Li2OsO4 (P-1); r²SCAN shifted to the HSE06 gap; principal refractive index at 589 nm (axis inclined 30° to c) 2.43; RI (λ = 589 nm, close to the ac-plane normal) 2.60; refractive index at 589 nm for light polarized at 30° to a 3.84
Ag2GeP2 (I-42d); DFT-r2SCAN; enthalpy of formation 0.0 eV atom⁻¹
PuAm<sub>2</sub>O<sub>6</sub> (plutonium americium oxide) (P-3m1, #164); DFT-r2SCAN; Pu-projected spin moment magnitude from a calculation with spin-orbit coupling 3.27 μB; Am-projected spin moment magnitude from a calculation with spin-orbit coupling 4.74 μB; O-projected spin moment magnitude from a calculation with spin-orbit coupling 0.11 μB; total spin moment M<sub>spin</sub> with spin–orbit coupling (SOC) 13.53 μB per formula unit
Li<sub>2</sub>AgAsS<sub>4</sub> (I-42m, #121); DFT-HSE06; calculated minimum direct energy gap 2.96 eV; calculated band gap with SOC 2.54 eV
C<sub>18</sub>H<sub>24</sub>CuN<sub>2</sub>O<sub>16</sub>S<sub>2</sub> (P-1, #2); r²SCAN+rVV10; hull distance 182 meV per atom; energy of cohesion 4.72 eV atom⁻¹; theoretical density 1.88 g cm⁻³
Mg-Zn-Ga compound Mg<sub>3</sub>Zn<sub>5</sub>Ga<sub>2</sub> (C2/c, #15); DFT-r2SCAN; density of states at the Fermi level 0.27 per eV per atom
BaAu2Zn3 (P6/mmm); DFT-r2SCAN; L* value 88; a* value 0.00; b* value 5; metric chroma C*<sub>ab</sub> 5
Pd12Ga3Sn (P4/mmm); DFT-r2SCAN; average Bader volume per Pd atom 15.7 Å^3; average Bader volume per Ga atom 12.0 Å^3; average Bader volume per Sn atom 15.2 Å^3
Mn3ZnC2 (P63/mmc); DFT-r2SCAN; saturation magnetization 1.33 T; spin polarisation P(E<sub>F</sub>) -25 %
SrZnC (C2/m); DFT-r2SCAN; absolute value of eQV_zz/h at the zinc nucleus 5.07 MHz; max. NQR freq. (Zn) 1.37 MHz; V<sub>zz</sub>(C) -6.87 ×10²¹ V/m²; EFG asymmetry (C) 0.03
Sr-Pd-Au compound SrPd<sub>3</sub>Au<sub>9</sub> (C2/m, #12); DFT-r2SCAN; ε<sub>2</sub> at 3 eV excluding the intraband (Drude) term 11; ε<sub>2</sub> at 5 eV excluding the intraband (Drude) term 5.1
Ta-Nb-W-Mn compound TaNbWMn (P4mm, #99); DFT-r2SCAN; resistivity × MFP, worst axis 9.95 ×10⁻¹⁶ Ω m²
Ca-La-Ag-Sn compound CaLaAgSn (F-43m, #216), 119Sn Mössbauer spectroscopy; DFT-r2SCAN; δ<sub>IS</sub> (Sn, rel. to CaSnO<sub>3</sub> or SnO<sub>2</sub>) 1.97 mm/s; quadrupole splitting ΔE<sub>Q</sub> of Sn 0.00 mm/s
RbCaTmBr<sub>6</sub> (rubidium calcium thulium bromide) (P-31c, #163); r²SCAN+rVV10; electron effective mass m* 5.10 m_0
Sc<sub>3</sub>Ir<sub>7</sub>P<sub>4</sub> (scandium iridium phosphide) (C2/m, #12); DFT-r2SCAN; enthalpy of formation -1.0 eV atom⁻¹
BaMnP2O7 (P21/c); r²SCAN+U; V<sub>zz</sub>(Ba) 7.73 ×10²¹ V/m²; EFG asymmetry (Ba) 0.94; absolute value of eQV_zz/h at the barium nucleus 44.1 MHz; max. NQR freq. (Ba) 25.1 MHz; V<sub>zz</sub>(Mn) 6.78 ×10²¹ V/m²; EFG asymmetry (Mn) 0.18